Cu4PtAl5 in P4/mmm; DFT-HSE06 (remark: doubtful: it includes the strain energy of another functional's geometry); E<sub>form</sub>: -0.36 eV per atom
theta-Ni2Si in P63/mmc; RPA@PBEsol (remark: doubtful: it includes the strain energy of another functional's geometry); E<sub>form</sub>: -0.40 eV per atom; vs experiment: Ni2Si (δ, orthorhombic, Pnma): formation enthalpy = -33.6 kcal/mol, or -0.486 eV/atom
Pt3TeSSe4 in P3m1, #156; r2SCAN+rVV10 (remark: doubtful: it includes the strain energy of another functional's geometry); E<sub>form</sub>: -0.43 eV per atom
hexagonal SrAgSi in P6<sub>3</sub>/mmc, #194; DFT-r2SCAN; E<sub>form</sub>: -0.36 eV per atom
tetragonal Al<sub>4</sub>SnSiSe<sub>2</sub> in I-4, #82; r2SCAN+D3(BJ); E<sub>form</sub>: -0.30 eV per atom
hexagonal Y<sub>2</sub>C in P6<sub>3</sub>/mmc, #194; r2SCAN+SOC; E<sub>form</sub>: -0.44 eV per atom
triclinic SnSi<sub>3</sub>S<sub>4</sub>Te<sub>4</sub> in P1, #1; r2SCAN+rVV10; E<sub>form</sub>: -0.39 eV per atom
Mg4ClF7 in Pm; r2SCAN+D3(BJ) (remark: doubtful: it includes the strain energy of another functional's geometry); E<sub>form</sub>: -3.51 eV per atom